Simulation summary

| crystal | symmetry | case | functional | result |
|---|---|---|---|---|
| CsLa₃SbTe | Immm, No. 71 | spin polarisation off | DFT (PBE) | volumetric mass density 5.22 g cm⁻³; cohesive energy per atom 4.03 eV per atom; DOS(E_F) 0.87 per eV per atom |
| Ac-Cu-In compound Ac₂Cu₂In | P4/mbm, No. 127 | - | r2SCAN meta-GGA | volumetric mass density 8.61 g cm⁻³; formation energy with respect to competing phases 36 meV per atom; cohesive energy per atom 3.76 eV per atom; DOS(E_F) 0.64 per eV per atom |
| RbTa2AsS2 | P63/mmc | no spin | r2SCAN+rVV10 | volumetric mass density 8.34 g cm⁻³; cohesive energy per atom 5.53 eV per atom; DOS(E_F) 0.15 per eV per atom |
| KBICl₃ | Cm, No. 8 | - | r2SCAN+rVV10 | volumetric mass density 2.71 g cm⁻³; formation energy with respect to competing phases 20 meV per atom; cohesive energy per atom 3.44 eV per atom |
| palladium platinum telluride Pd₂Pt₂Te | Cmcm, No. 63 | - | r2SCAN meta-GGA | volumetric mass density 12.79 g cm⁻³; cohesive energy per atom 4.51 eV per atom; DOS(E_F) 1.053 per eV per atom |
| Ge₃SiO₈ | P2₁/c, No. 14 | - | r2SCAN meta-GGA | volumetric mass density 5.80 g cm⁻³; formation energy with respect to competing phases 51 meV per atom |
| La3Ni3In3H | P3 | no spin | r2SCAN meta-GGA | volumetric mass density 7.62 g cm⁻³; cohesive energy per atom 4.03 eV per atom; DOS(E_F) 0.819 per eV per atom |
| barium lanthanum fluoride BaLaF₅ | R-3m, No. 166 | - | r2SCAN meta-GGA | volumetric mass density 5.43 g cm⁻³; formation energy with respect to competing phases 49 meV per atom; cohesive energy per atom 5.81 eV per atom |